Compound	Case	Functional	Remark	E<sub>seg</sub> from atomic layer 5 to the outermost atomic layer (negative if favourable) [eV]	E<sub>seg</sub> (atomic layer 5 → 3, negative if favorable) [eV]
clean InP(111)A-2×2	neutral Si atom on In's site, 1.80 nm² cell	RPBE//r2SCAN+rVV10	r2SCAN+rVV10 missed its lab check; may include the trapping of the dopant's carrier	-0.22	-0.25